amorphous oxide with a metal composition of In:Ga:Zn = 1:4:1, Zn atom (bonded to 4 O; to 5 O without the defect; 3.83 Å from the defect) at an O vacancy (charge 0; the missing O was bonded to 2 Ga and 1 Zn; nearest metals Ga at 1.6 Å, Zn at 1.7 Å, Ga at 2.2 Å, Ga at 2.6 Å and In at 3.3 Å) / r2SCAN (remark: not checked against measurements; a learned potential made the glass; with the core hole its sign may differ) / initial-state Zn 1s binding energy relative to the average for zinc in the defect-free film 0.25 eV / initial-state ΔBE(Zn 1s) vs. the same atom without the defect 0.06 eV
wurtzite gallium mononitride in P63mc, #186, B-Sn pair (B_{Ga}–Sn_{Ga}), charge +1, C1 symmetry, local vibrational mode: the highest of 7 / r2SCAN (remark: may lie within the host's longitudinal optical band) / ¹¹B→¹⁰B isotope shift of the harmonic frequency for the defect's B atom 18.8 cm^-1
gaseous In(NH2)3, name: triamidoindium / binary-encounter-Bethe (BEB) theory on Hartree-Fock orbitals with an ωB97M-V threshold (remark: this method missed its lab check) / total electron ionization (EI) cross-section maximum 12.0 Å²
fluorinated monoclinic HfO2(-111) surface at a F coverage of 18.3 nm⁻², reaction HfH3* + F* → Hf vacancy + HfH3F(g) at a top Hf atom (originally bonded to 6 F; already out on the surface, 6.3 Å from its lattice site), on a reconstructed surface, cell area 1.31 nm² / HSE06-D3(BJ)//r2SCAN+rVV10 (remark: not checked against measurements; includes a rearrangement of the surface; the surface has many rebuilt forms, and lower ones may exist; the surface is metastable, as it has a lower form) / desorption energy of the etching product 3.42 eV
elementary step CHNH* → HCN* + H* on the Al/Cu-terminated η2-CuAl(001) surface, with cell axes ordered b < c < a / rev-vdW-DF2 / N-H bond length in the transition state (breaking bond) 1.51 angstrom / magnitude of the TS imaginary frequency with the slab atoms held fixed 1087 cm^-1 / transition-state net Bader charge of the adsorbate -1.33 e / zero-point vibrational energy correction to the forward reaction barrier -0.23 eV
2H-MoSe2 in P63/mmc, Sr on Mo's site / HSE06 (remark: not converged with the cell's size) / zero-phonon line (ZPL) for hole capture at q = -2 0.99 eV / relaxation energy for hole capture in charge state -2 0.02 eV / peak emission energy Eem for hole capture at charge -2 (if radiative) 0.97 eV / emission FWHM at room temperature for hole capture in charge state -2 0.08 eV
a-SiO2, 1.4 free OH per square nanometre, ligand transfer O* + PF5 → O-PF4* + F*, which hands F to a top Si atom (originally bonded to 4 O), 1.45 nm² surface cell / RPBE//r2SCAN+rVV10 (remark: not checked against measurements; one patch of a glass that a learned potential made; other bonds change too; the site is in a strained three-membered ring; the surface is metastable, as it has a lower form) / reaction energy from the separated reactants to the product -0.91 eV
diamond-cubic germanium, C-N pair (C_{Ge}–N_{Ge}), spin magnetic moments of 1 and 0 μB in charge states 0 and -1, respectively / r2SCAN / mass-weighted lattice relaxation ΔQ between the 0 and -1 charge states 1.39 amu^½ Å / max. atomic displacement, 0/-1 0.11 angstrom
hydroxylated m-HfO2(-111) surface with 2.3 nm⁻² terminal and 2.3 nm⁻² bridging OH, reaction O-H* + InCp → O-In* + CpH (first ligand exchange), 1.31 nm² supercell / r2SCAN+rVV10 / position of the slab's highest filled level on the vacuum scale prior to the reaction step -7.02 eV / E_LUMO of the slab vs. vacuum (before the step) -2.18 eV
θ-Al2O3 in C2/m, F on O's site next to F on O's site, charge -1, spin 1/2, on the O site with 3 Al at a mean 1.83 Å and the O site with 3 Al at a mean 1.79 Å, about C1 symmetry, nucleus: O with 3 Al at 1.79 to 1.84 Å, 3.36 Å from the atom with the most spin / HSE06 / p-orbital spin population in the atom's PAW sphere 0.017 electrons
titanium disilicide in Cmcm, #63, vacancy-mediated migration of Mn, substituting for Ti, with an Ti vacancy partner, cell setting a < c < b / PBEsol on r2SCAN geometries (remark: not checked against measurements; an upper bound; activation energies built on it missed their lab check) / Em along [100] 4.56 eV / upper estimate of the hopping barrier for two-dimensional migration within the (010) plane 5.09 eV / upper bound on the migration barrier for three-dimensional diffusion 6.78 eV / highest saddle-point energy for solute jumps, relative to the most stable solute–vacancy pair 3.46 eV
Ga3AlP4 in P-43m, #215, As atom occupying a Ga lattice site, chemically ordered alloy / HSE06 / (2+/+) double donor level above the valence band 0.84 eV / (2+/+) double donor level below the conduction band 1.44 eV / (+/0) donor level above the valence band 1.25 eV / (+/0) donor level below the conduction band 1.03 eV
O_i defect in amorphous In-Ga-Zn oxide, cation ratio In:Ga:Zn = 4:2:3, at a site where it rests at charge 0 as a peroxide ion, with O bonded to In at 2.14 Å, In at 2.25 Å, In at 2.34 Å, and O bonded to In at 2.15 Å, Fermi level at the conduction band minimum, against ½O2 / DD-PBE0 (remark: a learned potential made the glass; not checked against measurements, and a related check on crystals missed; one site in one model; includes a lasting rearrangement of the glass) / energy required to form the defect in charge state -2 -1.07 eV
CHF3 adsorbed at the bare (110) facet of In0.5Ga0.5As, molecular adsorption, coverage 0.69 nm⁻² / HSE06-D3//r2SCAN+rVV10 (remark: the same calculation in r2SCAN+rVV10 missed its lab check; the alloy is an ordered stand-in) / E_ads (negative for stable adsorption) -0.28 eV
cleavage of the Ge-H bond of GeH2(GeH3)-H (a cluster model of germanium) by OH⁻ with N(CH3)4⁺ in aqueous solution, adduct-free direct pathway, 1 M etchant as a preformed complex, 3 added explicit waters / PBE0-D3(BJ)/SMD//B3LYP-D4 (remark: this method missed its lab check; in ωB97M-V/SMD it lies below a neighboring minimum, so is no barrier from that side) / Gibbs free energy of the second transition state (H transfer) relative to the separated reactants at 25 °C 102.1 kJ mol⁻¹
substrate-free brookite-type TiO2 film ((001) orientation, 6 cation layers), indices based on a 9.2 × 5.4 × 5.1 Å unit cell, Cl substituted for 1 O per 50 Å² on each face, 2 Cl per O removed / r2SCAN+rVV10 (remark: not checked against measurements; these methods wrongly put other TiO2 phases below rutile) / ΔEf with respect to the bulk rutile (P42/mnm) phase and free HCl and H2O at 0 K 187.5 meV per cation / total energy of the uncleaved crystal relative to that of bulk rutile (space group P42/mnm) -15.8 meV per cation